We ran PBEsol ΔSCF on r2SCAN+rVV10 geometries on a Si atom (in Cl2Si; bonded to 2 Cl, and to 2 N of the surface) of reacted SiCl4 (split into Cl2Si (on N) and 2 × Cl (on Si)) on clean β-Si₃N₄(101̄0) slab (surface coverage 0.76 nm⁻²) (remark: not checked against measurements; other products may be lower) and found that its Si 2p3/2 CLS relative to Si coordinated to 4 Cl in an isolated SiCl₄ molecule is -1.66 eV.
When a Si atom (in SiH3; bonded to 3 H, and to N of the surface) of the adsorbed product of the step SiH3(NSi2H6) → SiH3* + NSi2H6* on bare TiN(100) surface (surface coverage 0.86 nm⁻²) is calculated with r2SCAN ΔSCF on r2SCAN+rVV10 geometries (remark: not checked against measurements; the program warned about the relaxation's electronic state; the product may have lower forms), the ΔBE(Si 2p3/2) vs. Si bonded to 3 H and N in SiH₃(NSi₂H₆)(g) (adsorbate-free surface work function added) is -2.66 eV, the initial-state part of the Si 2p3/2 shift (relative to Si bonded to 3 H and N in gaseous SiH3(NSi2H6), after adding the adsorbate-free surface's work function) is -0.05 eV and the final-state (screening) part of the Si 2p3/2 shift (relative to Si bonded to 3 H and N in gaseous SiH3(NSi2H6), after adding the adsorbate-free surface's work function) is -2.61 eV.
We ran PBEsol ΔSCF on r2SCAN+rVV10 geometries on a Si atom (bonded to 4 O) of intact adsorbed Si(OEt)4 on bare (111)-oriented copper surface (surface coverage 0.67 nm⁻²) (remark: not checked against measurements) and found that its core-level Si 2p3/2 binding-energy shift (relative to Si bonded to 4 O in gaseous Si(OEt)4, after adding the adsorbate-free surface's work function) is 0.31 eV.
When a Si atom (in C3H9Si; bonded to 3 C, and to O of the surface) of reacted SiMe3F (split into C3H9Si (on O) and F (on Hf)) on pristine (1̄11) facet of m-HfO₂ (surface coverage 0.76 nm⁻²) is calculated with PBEsol ΔSCF on r2SCAN+rVV10 geometries (remark: not checked against measurements; other products may be lower), the core-level Si 2p3/2 binding-energy shift (relative to Si bonded to F and 3 C in gaseous SiMe3F) is -0.98 eV.
We ran PBEsol ΔSCF on r2SCAN+rVV10 geometries on a Si atom (bonded to O and 3 C) of intact adsorbed SiMe3(OMe) on bare monoclinic ZrO2(-111) (coverage 0.75 per nm²) (remark: not checked against measurements; at best metastable, as a reacted form is lower) and found that its core-level Si 2p3/2 binding-energy shift (relative to Si bonded to O and 3 C in gaseous SiMe3(OMe)) is 0.30 eV.
We ran RPBE ΔSCF on r2SCAN+rVV10 geometries on a Si atom (bonded to H and 3 N) of intact adsorbed SiH(NMe2)3 on bare (0001)-oriented cobalt surface (surface coverage 1.19 nm⁻²) (remark: not checked against measurements; at best metastable, as a reacted form is lower) and found that its core-level Si 2p3/2 binding-energy shift (relative to Si bonded to H and 3 N in gaseous SiH(NMe2)3, after adding the adsorbate-free surface's work function) is -0.11 eV.
We ran RPBE ΔSCF on r2SCAN+rVV10 geometries on a Si atom (in C3H9Si; bonded to 3 C, and to Pd of the surface) of reacted SiHMe3 (split into C3H9Si (on Pd) and H (on Pd)) on bare (111)-oriented palladium surface (surface coverage 0.95 nm⁻²) (remark: not checked against measurements; other products may be lower) and found that its core-level Si 2p3/2 binding-energy shift (relative to Si bonded to H and 3 C in gaseous SiHMe3, after adding the adsorbate-free surface's work function) is -1.65 eV.
When a Si atom (bonded to 4 F, and to O of the surface) of intact adsorbed SiF4 on hydroxylated wurtzite ZnO(0001), with 5.6 bridging OH per nm² (coverage 0.92 per nm²) is calculated with HSE06 ΔSCF on r2SCAN+rVV10 geometries (remark: not checked against measurements; the slab has an unscreened polarization field; a bond of the surface opens), the Si 2p3/2 CLS relative to Si coordinated to 4 F in an isolated SiF₄ molecule is -4.65 eV.
When a Si atom (bonded to O and 3 C) of intact adsorbed SiMe3(OH) on O-precovered Ru(0001) (0.25 ML, hcp sites, 2×2) (surface coverage 0.99 nm⁻²) is calculated with RPBE ΔSCF on r2SCAN+rVV10 geometries (remark: not checked against measurements; the hole is probably overscreened in this small cell), the core-level Si 2p3/2 binding-energy shift (relative to Si bonded to O and 3 C in gaseous SiMe3(OH), after adding the adsorbate-free surface's work function) is -0.23 eV.
We ran HSE06 ΔSCF on r2SCAN+rVV10 geometries on a Si atom (in C3H9Si; bonded to 3 C, and to O of the surface) of the adsorbed product of the step SiMe3(NMe2) → SiMe3* + NMe2* on bare alpha-quartz SiO₂ (0001) with a siloxane (Si–O–Si) bridged termination (surface coverage 0.70 nm⁻²) (remark: not checked against measurements; the product may have lower forms) and found that its EB(Si 2p3/2) − EB(Si 2p3/2, Si bonded to N and 3 C in SiMe3(NMe2) gas) is 0.61 eV.
When a Si atom (bonded to 4 O, and to O of the surface) of intact adsorbed Si(OEt)4 on bare MgO(100) surface (surface coverage 0.71 nm⁻²) is calculated with PBEsol ΔSCF on r2SCAN+rVV10 geometries (remark: not checked against measurements), the core-level Si 2p3/2 binding-energy shift (relative to Si bonded to 4 O in gaseous Si(OEt)4) is -0.45 eV.
When a Si atom (in ClH2Si; bonded to 2 H and Cl, and to Ge of the surface) of reacted SiH2Cl2 (split into ClH2Si (on Ge) and Cl (on Si)) on pristine Si₀.₅Ge₀.₅(100) with buckled dimers in a p(2×2) arrangement (surface coverage 0.82 nm⁻²) is calculated with HSE06 ΔSCF on r2SCAN+rVV10 geometries (remark: not checked against measurements; one random arrangement of the alloy; other products may be lower), the Si 2p3/2 CLS (reference: Si bonded to 2 H and 2 Cl in SiH₂Cl₂ gas) is -2.92 eV.
We ran PBEsol ΔSCF on r2SCAN+rVV10 geometries on a Si atom (in Cl3Si; bonded to 3 Cl, and to Pt of the surface) of the adsorbed product of the step SiCl4 → SiCl3* + Cl* on bare (111)-oriented platinum surface (surface coverage 0.94 nm⁻²) (remark: not checked against measurements; the program warned about the relaxation's electronic state; the product may have lower forms) and found that its EB(Si 2p3/2) + Φ(adsorbate-free surface) − EB(Si 2p3/2 of Si bonded to 4 Cl in gas-phase SiCl₄) is -2.82 eV.